Computed values

| compound | system | method | remark | O 1s XPS binding energy shift vs. the mean over O atoms in the defect-free film [eV] |
|---|---|---|---|---|
| InGaZnO4 in the amorphous state | O atom (neighbours Ga at 1.87 Å (which has 4 O), Zn at 1.97 Å (4 O), Zn at 2.04 Å (4 O), Zn at 2.16 Å (3 O); 2.62 Å from the defect) at an O vacancy holding two H (charge 0; as two H on metals; the missing O was bonded to 3 In and 1 Zn; nearest metals In at 1.8 Å, Zn at 2.0 Å, In at 2.2 Å, In at 2.6 Å and Ga at 3.5 Å) | r2SCAN ΔSCF | not checked against measurements; a learned potential made the glass; includes a lasting rearrangement of the glass | 0.58 |